First-principles data

Task: estimate the r²SCAN result for Sc<sub>5</sub>ZrN<sub>6</sub> (space group C2/m).
Answer: ρ 4.83 g/cm3, energy above the lowest-energy combination of other phases -8 meV atom⁻¹, cohesion energy 6.73 eV/atom and N(E<sub>F</sub>) 0.13 per eV per atom

Q: What does r²SCAN give for Tl2Zn3Te4 (space group C2/c)?
A: The average volume per atom is 29.4 Å3/atom.

Task: estimate the Boltzmann equation in PET-MAD, on a structure that the potential relaxed and DFT didn't result for V2SbAsO10 (space group P-4) (temperature: 300).
Answer: isotropic average of the lattice thermal conductivity κ<sub>l</sub> at 300 K from MLP-based BTE calculations 2.68 W m-1 K-1, lattice thermal conductivity (LTC) along the highest-LTC direction, MLFF-based BTE, 300 K 3.47 W m-1 K-1, Boltzmann-transport lattice thermal conductivity κ<sub>l</sub> along the poorest-conducting direction at 300 K from a machine-learned force field 1.12 W m-1 K-1, max-to-min anisotropy ratio of the phonon thermal conductivity at 300 K from BTE calculations with a machine-learned force field 3.10, average isotopically pure lattice thermal conductivity at 300 K (BTE, machine-learning potential) 2.69 W m-1 K-1 and mean relative phonon linewidth at 300 K (BTE, machine-learning potential) 2.89 %

Task: estimate the r2SCAN+rVV10 result for the (102) AgAuGa<sub>2</sub>Te<sub>4</sub> surface (space group I-4).
Answer: surface energy σ 0.40 J m-2

Task: estimate the r²SCAN result for shandite-type Pd<sub>3</sub>Tl<sub>2</sub>S<sub>2</sub>.
Answer: average volume per atom 20.2 Å3/atom

Task: estimate the r²SCAN result for Ra<sub>3</sub>La(BO<sub>3</sub>)<sub>3</sub> (space group R-3).
Answer: magnetic moment per atom 0.00 μB per atom

Task: estimate the r²SCAN result for TiSnWO<sub>6</sub> (space group P2<sub>1</sub>/c).
Answer: average volume per atom 12.2 Å3/atom

Task: estimate the r2SCAN+rVV10 result for HgGa<sub>4</sub>As<sub>4</sub>Te (space group P1).
Answer: enthalpy of formation -0.33 eV/atom

Q: What does Boltzmann equation in PET-MAD, on a structure that the potential relaxed and DFT didn't give for LuCuSe2 (space group P3m1) (temperature: 300)?
A: The isotropic average of the lattice thermal conductivity κ<sub>l</sub> at 300 K from MLP-based BTE calculations is 3.56 W m-1 K-1, the lattice thermal conductivity (LTC) along the highest-LTC direction, MLFF-based BTE, 300 K is 3.98 W m-1 K-1, the Boltzmann-transport lattice thermal conductivity κ<sub>l</sub> along the poorest-conducting direction at 300 K from a machine-learned force field is 2.70 W m-1 K-1, the max-to-min anisotropy ratio of the phonon thermal conductivity at 300 K from BTE calculations with a machine-learned force field is 1.47, the average isotopically pure lattice thermal conductivity at 300 K (BTE, machine-learning potential) is 3.57 W m-1 K-1 and the mean relative phonon linewidth at 300 K (BTE, machine-learning potential) is 3.24 %.

Q: What does r²SCAN give for AgGa<sub>3</sub> (space group Pm-3m)?
A: The charge-current spin polarization P<sub>j</sub> (majority spin positive) is 0.00 %, the minimum plasma energy ħω_p over all directions is 10.49 eV, the plasma frequency maximized over polarization directions is 10.49 eV, the resistivity–MFP product is 6.5 10⁻¹⁶ Ω m², the resistivity × electron MFP, best axis is 6.5 10⁻¹⁶ Ω m² and the resistivity × electron MFP, worst axis is 6.5 10⁻¹⁶ Ω m².

Task: estimate the r2SCAN+rVV10 result for CuAu3Ga3AlTe8 (space group P-4).
Answer: enthalpy of formation -0.26 eV/atom

Task: estimate the r²SCAN result for MgBe<sub>2</sub>O<sub>3</sub> (space group Cmc2<sub>1</sub>).
Answer: magnetic moment per atom 0.00 μB per atom

Task: estimate the ensemble Monte Carlo (on r2SCAN's valleys corrected by HSE06) result for BeSiS<sub>3</sub> (space group C222<sub>1</sub>) (bands: hse06, direction: fastest, kelvin: 300, field: 20, length: 50).
Answer: electron mobility parallel to the electric field (Monte Carlo) 360 cm² V⁻¹ s⁻¹

Task: estimate the r²SCAN result for thallium hexachlorostannate (space group Fm-3m).
Answer: enthalpy of formation -1.24 eV/atom

Task: estimate the r²SCAN result for AlSF (space group I-4m2).
Answer: enthalpy of formation -2.35 eV/atom

Task: estimate the r²SCAN result for Ni<sub>14</sub>O<sub>15</sub> (space group I4/m).
Answer: largest atom-resolved magnetic moment 1.60 μB, saturation magnetization 0.00 T, Fermi-level spin polarization magnitude 0.00 % and energy by which FM order is favored over the best competing order -109 meV per magnetic atom

Q: What does Boltzmann equation in PET-MAD, on a structure that the potential relaxed and DFT didn't give for TcAlGe (space group P4/mmm) (temperature: 300)?
A: The isotropic average of the lattice thermal conductivity κ<sub>l</sub> at 300 K from MLP-based BTE calculations is 11.95 W m-1 K-1, the lattice thermal conductivity (LTC) along the highest-LTC direction, MLFF-based BTE, 300 K is 12.36 W m-1 K-1, the Boltzmann-transport lattice thermal conductivity κ<sub>l</sub> along the poorest-conducting direction at 300 K from a machine-learned force field is 11.13 W m-1 K-1, the max-to-min anisotropy ratio of the phonon thermal conductivity at 300 K from BTE calculations with a machine-learned force field is 1.11, the average isotopically pure lattice thermal conductivity at 300 K (BTE, machine-learning potential) is 12.54 W m-1 K-1 and the mean relative phonon linewidth at 300 K (BTE, machine-learning potential) is 0.71 %.

Task: estimate the r²SCAN result for Ni<sub>2</sub>CrWO<sub>8</sub> (space group Amm2).
Answer: incompressibility 81 GPa

Q: What does r²SCAN give for Rh<sub>4</sub>Si<sub>3</sub>As (space group Cmc2<sub>1</sub>)?
A: The ρ is 8.32 g/cm3, the energy above the lowest-energy combination of other phases is 9 meV atom⁻¹, the cohesion energy is 5.60 eV/atom and the N(E<sub>F</sub>) is 0.18 per eV per atom.

Task: estimate the r²SCAN result for calcium magnesium oxide (space group R-3m) (temperature: 300, grain: 20).
Answer: κ<sub>L</sub> along c at 300 K (r2SCAN-BTE) 16.28 W m-1 K-1

Q: What does r²SCAN give for Au2Cd3 (space group Cmcm)?
A: The ρ is 12.70 g/cm3, the energy above the lowest-energy combination of other phases is 34 meV atom⁻¹, the cohesion energy is 2.19 eV/atom and the N(E<sub>F</sub>) is 0.26 per eV per atom.

Q: What does r2SCAN+rVV10 give for the (11-28) WMoSe<sub>2</sub>S<sub>2</sub> surface (space group P-6m2)?
A: The surface energy σ is 1.20 J m-2.

Measurements on SrSeO3 (phase not stated) find a formation enthalpy of -250.4 kcal/mol (298 K).
Task: estimate the r2SCAN+rVV10 result for strontium selenite (space group P2<sub>1</sub>/m).
Answer: enthalpy of formation -2.11 eV/atom

Task: estimate the r²SCAN result for ThMg<sub>3</sub>Ru<sub>4</sub> (space group R-3m).
Answer: enthalpy of formation -0.07 eV/atom